First-principles data

compound, symmetry, case, method, remark, result, experiment
In4AlP4As, I-4m2, "Si substituting for Al, 1 in 5", GGA-PBEsol, doubtful, substitution energy E_sub 1.6 eV, -
HfGe2, "P6222, hexagonal", "(0001) face, film 7.0 angstroms in thickness", r2SCAN+SOC, -, calculated Eg 0.0 eV, "bulk HfGe2 (Cmcm): band gap = 0 eV (a metal, no gap)"
Cu5Sb, "C2/m, monoclinic", "(010) face, film 5.6 angstroms in thickness", r2SCAN+SOC, -, mean density of states in a window of roughly ±0.2 eV centred on EF 0.308 states/eV per atom, -
alpha-SnO, P4/nmm, "Sb substituting for Sn, 12.5% Sb", r2SCAN+D3(BJ), -, mean density of states in a window of roughly ±0.4 eV centred on EF 0.119 states/eV per atom, -
Ti2Ag, I4/mmm, -, GGA-PBEsol, -, a-axis lattice constant 2.891 Å; c 11.91 Å, "a = 2.96, c = 11.85 Å (MoSi2 type (C11b), converted to the accepted unit cell)"
MgCd4S5, R3m, "(11-20) surface, 8.2 Å film", DFT-LDA, -, ionisation energy 6.1 eV, -
CoRu5Ni6Cu3, "P31m, trigonal", -, GGA-PBEsol, -, net spin moment 0.1 μB per atom, -
Nb3Au2, "I4/mmm, tetragonal", "(110) face, film 7.2 angstroms in thickness", GGA-PBEsol, -, mean density of states in a window of roughly ±0.2 eV centred on EF 0.871 states/eV per atom, -
InAl4P4Sb, R3m, "neutral In-on-Al antisite (site 4 of 4), 40-atom cell", r²SCAN, -, mean outward NN displacement Δr around the defect 0.128 Å; maximum host-atom displacement Δr_max 0.135 Å, -
Mn2NiAl3, "P4/mmm, tetragonal", "(110) face, film 7.8 angstroms in thickness", HISS, doubtful: it includes the strain energy of another functional's geometry, γ_surf 1.3 J/m², -
HgSnSe, "P3m1, trigonal", "(11-20) face, film 6.2 angstroms in thickness", GGA-PBEsol, -, electron affinity (EA) 4.0 eV, -
zinc-blende InAs, F-43m, "Cl substituting for As, 1 in 16", MACE-MPA-0 (machine-learned potential), -, substitution energy E_sub 0.1 eV, -